Computed values

AlAu2Zr(10-10) [P6_3/mmc], 3.8 Å thick film / DFT (PBEsol) / surface formation energy 1.93 J/m2
Ba2CdH6 [I4/mmm], neutral point defect Ba_Cd, pure-element reservoirs, 36-atom supercell / DFT (PBEsol) (remark: doubtful) / formation energy E_f 0.87 eV
La3N6Ti2 [I4/mmm] / DFT (PBEsol) / calculated E_gap 0.00 eV
ordered K0.25Na0.75HS [P1] / TASK / onset of the high-absorption region (α ≥ 10/μm) 7.722 eV / reflectivity R(λ = 589 nm) 4.030 % / 589 nm refractive index 1.502 / absorption index k at 589 nm 0.000 / 193 nm refractive index 1.735 / absorption index k at 193 nm 0.022